PtTiCuAl (P42/mmc) was studied in HISS, where its net spin moment equals 0.27 μB/atom. cubic La2PdCu (No. 225) was studied in BEEF-vdW, where its Poisson's ratio νH in the Hill approximation equals 0.368, its aggregate compressional wave velocity VP equals 3.345 km/s, its transverse elastic wave velocity in the polycrystal equals 1.530 km/s and its elastic Debye temperature θD equals 174.7 K. Within PET-OMat-S (machine-learned potential), tetragonal NaAlSnSe4 (No. 82) is found to have a B0 of 18 GPa. Within DFT (LDA), monoclinic Cr2CP2 (No. 12) (constrained to the V2CP2 lattice) is found to have a D(E) averaged from about 0.2 eV below to about 0.2 eV above EF of 0.899 states/eV per atom. hexagonal K2HfH6 (No. 189) was studied in DFT (LDA) (remark: doubtful: it includes the strain energy of another functional's geometry), where its formation energy per atom equals -0.51 eV atom⁻¹. Within DFT (r2SCAN), LaSc2Ga3 (P4/mmm) is found to have a formation energy per atom of -0.64 eV atom⁻¹. Ti3C2Ge (P63/mmc) was studied in HISS+SOC, where its calculated VBM–CBM gap equals 0.00 eV. When it is measured, the band gap is 0 eV (MAX phase, a metal, no gap). Within DFT (PBEsol), orthorhombic BaCdPt2In (No. 22) (remark: doubtful) is found to have a unit cell dimension c of 11.91 Å. Within optB86b-vdW, TiPt4Al (Cmmm) is found to have a D(E) averaged from about 0.2 eV below to about 0.2 eV above EF of 0.440 states/eV per atom. monoclinic V3Mo (No. 12) was studied in DFT (PBEsol), where its D(E) averaged from about 0.4 eV below to about 0.4 eV above EF equals 1.227 states/eV per atom. Within HSE12s, tetragonal CaPd2Zn2 (No. 139) is found to have a D(E) averaged from about 0.2 eV below to about 0.2 eV above EF of 0.303 states/eV per atom. Within SCAN, tetragonal NaMnSe2 (No. 119) is found to have a D(E) averaged from about 0.2 eV below to about 0.2 eV above EF of 0.355 states/eV per atom, an average band velocity magnitude at EF of 4.033 10⁵ m/s, a spin polarization P close to the Fermi level of 99.98 % and a maximum local spin moment of 4.049 μB.